| formula | space group | theory | result |
|---|---|---|---|
| Na2PtBr6 (sodium hexabromoplatinate(IV)) | R-3 | r²SCAN+rVV10 | occupation n_5d per Pt atom 8.3; centroid of the occupied Pt 5d PDOS (E_VBM = 0) -3.18 eV; occupation n_4p per Br atom 5.4; centroid of the occupied Br 4p PDOS (E_VBM = 0) -1.51 eV |
| ordered YGa1.5Al0.5 | Cm | r2SCAN meta-GGA | occupation n_3p per Al atom 2.1; DOS-weighted average of E − EF over occupied Al 3p states -3.09 eV |
| Y3AsS6 | Cmc21 | r2SCAN meta-GGA | occupation n_4d per Y atom 1.7; occupation n_4s per As atom 1.8; centroid of the occupied As 4s PDOS (E_VBM = 0) -10.41 eV; occupation n_4p per As atom 2.6; occupation n_3p per S atom 4.7; centroid of the occupied S 3p PDOS (E_VBM = 0) -2.36 eV |
| cobalt iridium antimonide CoIrSb2 | P-3m1 | r2SCAN meta-GGA | occupation n_5p per Sb atom 3.3; DOS-weighted average of E − EF over occupied Sb 5p states -4.27 eV |
| intermetallic Pt6GaSn | P4/mmm | r2SCAN meta-GGA | occupation n_5s per Sn atom 1.4; DOS-weighted average of E − EF over occupied Sn 5s states -7.94 eV; occupation n_5p per Sn atom 2.5; DOS-weighted average of E − EF over occupied Sn 5p states -5.31 eV |
| Ag8Zn4In | C2/m | r2SCAN meta-GGA | occupation n_4d per Ag atom 9.9; DOS-weighted average of E − EF over occupied Ag 4d states -5.17 eV; occupation n_3d per Zn atom 10; DOS-weighted average of E − EF over occupied Zn 3d states -7.76 eV; occupation n_5s per In atom 1.5; DOS-weighted average of E − EF over occupied In 5s states -6.08 eV |
| hafnium palladium indium antimonide Hf2Pd2InSb | I-42d | r2SCAN meta-GGA | occupation n_5d per Hf atom 2.9; centroid of the occupied Hf 5d PDOS (E_VBM = 0) -2.36 eV; occupation n_4d per Pd atom 9.1; centroid of the occupied Pd 4d PDOS (E_VBM = 0) -4.17 eV; occupation n_5s per In atom 1.1; centroid of the occupied In 5s PDOS (E_VBM = 0) -5.93 eV |
| intermetallic LaNi2 | C2/m | r2SCAN meta-GGA | occupation n_5d per La atom 2.4; DOS-weighted average of E − EF over occupied La 5d states -2.39 eV; occupation n_4f per La atom 0.2; DOS-weighted average of E − EF over occupied La 4f states -1.75 eV; occupation n_3d per Ni atom 8.9; DOS-weighted average of E − EF over occupied Ni 3d states -1.87 eV |
| calcium gallium germanide Ca3Ga4Ge2 | P-62m | r2SCAN meta-GGA | occupation n_4s per Ga atom 1.2; DOS-weighted average of E − EF over occupied Ga 4s states -6.26 eV; occupation n_4p per Ga atom 2.3; DOS-weighted average of E − EF over occupied Ga 4p states -3.47 eV; occupation n_4s per Ge atom 1.5; DOS-weighted average of E − EF over occupied Ge 4s states -8.52 eV |
| C12H12Na2O14Rb2 | P-1 | r²SCAN+rVV10 | occupation n_4p per Rb atom 6.0; centroid of the occupied Rb 4p PDOS (E_VBM = 0) -8.43 eV; occupation n_1s per H atom 0.6; centroid of the occupied H 1s PDOS (E_VBM = 0) -5.23 eV; occupation n_2p per C atom 2.3; centroid of the occupied C 2p PDOS (E_VBM = 0) -5.11 eV |
| intermetallic La4ZnSn3 | Pmm2 | r2SCAN meta-GGA | occupation n_5s per Sn atom 1.4; DOS-weighted average of E − EF over occupied Sn 5s states -7.26 eV; occupation n_5p per Sn atom 2.9; DOS-weighted average of E − EF over occupied Sn 5p states -1.97 eV |
| calcium cobalt neptunium oxide CaCoNpO6 | P-31c | r²SCAN+U | occupation n_3d per Co atom 7.1; centroid of the occupied Co 3d PDOS (E_VBM = 0) -2.31 eV; occupation n_6d per Np atom 1.7; centroid of the occupied Np 6d PDOS (E_VBM = 0) -4.14 eV; occupation n_5f per Np atom 3.5; centroid of the occupied Np 5f PDOS (E_VBM = 0) -2.36 eV |